First-principles data

When Ba₂PrRuO₆ (#12) is calculated with r²SCAN, the electrons per atom (filled shells, O 2p) is 5.0 and the band centre from the valence band top (filled shells, O 2p) is -2.39 eV.

We ran r²SCAN+rVV10 on K5AuAs2 (P63/mmc) and found that its electrons per atom (filled shells, As 4p) is 4.6 and its band centre from the valence band top (filled shells, As 4p) is -1.02 eV.

We ran r²SCAN on Ac₄AgO₇ (#12) and found that its electrons per atom (filled shells, O 2p) is 4.7 and its band centre from the Fermi level (filled shells, O 2p) is -2.58 eV.

When C₁₃H₁₂ClN₃O₃S (#2) is calculated with r²SCAN+rVV10, the electrons per atom (filled shells, C 2p) is 2.7, the band centre from the valence band top (filled shells, C 2p) is -4.99 eV, the electrons per atom (filled shells, H 1s) is 0.6, the band centre from the valence band top (filled shells, H 1s) is -5.90 eV, the electrons per atom (filled shells, O 2p) is 4.7 and the band centre from the valence band top (filled shells, O 2p) is -3.60 eV.

When Mn2FeSn (Imm2) is calculated with r²SCAN, the electrons per atom (filled shells, Mn 3d) is 5.7, the band centre from the Fermi level (filled shells, Mn 3d) is -2.95 eV, the electrons per atom (filled shells, Fe 3d) is 6.8, the band centre from the Fermi level (filled shells, Fe 3d) is -2.52 eV, the electrons per atom (filled shells, Sn 5s) is 1.5 and the band centre from the Fermi level (filled shells, Sn 5s) is -8.62 eV.

We ran r²SCAN+U on Pmnb lithium manganese silicate and found that its electrons per atom (filled shells, Mn 3d) is 5.2, its band centre from the valence band top (filled shells, Mn 3d) is -1.94 eV, its electrons per atom (filled shells, Si 3p) is 0.9, its band centre from the valence band top (filled shells, Si 3p) is -4.76 eV, its electrons per atom (filled shells, O 2p) is 5.3 and its band centre from the valence band top (filled shells, O 2p) is -3.20 eV.

We ran r²SCAN+rVV10 on PbMgSn₂Cl₈ (#10) and found that its electrons per atom (filled shells, Cl 3p) is 5.5 and its band centre from the valence band top (filled shells, Cl 3p) is -2.73 eV.

We ran r²SCAN on Y₂C₂Te (#15) and found that its electrons per atom (filled shells, Y 4d) is 1.9, its band centre from the Fermi level (filled shells, Y 4d) is -3.59 eV, its electrons per atom (filled shells, C 2p) is 3.1, its band centre from the Fermi level (filled shells, C 2p) is -5.05 eV, its electrons per atom (filled shells, Te 5s) is 1.7 and its band centre from the Fermi level (filled shells, Te 5s) is -11.71 eV.

When Ta₃V₃Sn₂ (#155) is calculated with r²SCAN, the electrons per atom (filled shells, Sn 5p) is 3.1 and the band centre from the Fermi level (filled shells, Sn 5p) is -3.50 eV.

When Y₄GeAs₃ (#221) is calculated with r²SCAN, the electrons per atom (filled shells, Y 4d) is 1.9, the electrons per atom (filled shells, Ge 4s) is 1.4, the band centre from the Fermi level (filled shells, Ge 4s) is -7.60 eV, the electrons per atom (filled shells, Ge 4p) is 3.1, the band centre from the Fermi level (filled shells, Ge 4p) is -1.10 eV and the electrons per atom (filled shells, As 4s) is 1.5.

When La2PdPt4Ge3 (P-4m2) is calculated with r²SCAN, the electrons per atom (filled shells, La 5d) is 2.0, the band centre from the Fermi level (filled shells, La 5d) is -2.87 eV, the electrons per atom (filled shells, La 4f) is 0.2, the band centre from the Fermi level (filled shells, La 4f) is -2.14 eV, the electrons per atom (filled shells, Pd 4d) is 9.3 and the band centre from the Fermi level (filled shells, Pd 4d) is -2.79 eV.

When EuTa₆O₁₆ (#38) is calculated with r²SCAN, the electrons per atom (filled shells, Eu 5d) is 0.8, the band centre from the Fermi level (filled shells, Eu 5d) is -6.13 eV, the electrons per atom (filled shells, Eu 4f) is 6.8, the band centre from the Fermi level (filled shells, Eu 4f) is -0.14 eV, the electrons per atom (filled shells, Ta 5d) is 2.3 and the band centre from the Fermi level (filled shells, Ta 5d) is -7.07 eV.